First-principles data

orthorhombic Sr₂Au [Pnnm] / DFT (PBEsol) / ΔHf -0.51 eV per atom
hexagonal La₂RhAs₂ [P6₃/mmc] / PET-MAD-S 1.6 (machine-learned potential) / ΔHf -1.44 eV per atom
tetragonal YHfIr₂ [P4/mmm] / r2SCAN meta-GGA / ΔHf -1.01 eV per atom
monoclinic Ba₃Hf₃As₅P [Cm] / r2SCAN meta-GGA / ΔHf -1.29 eV per atom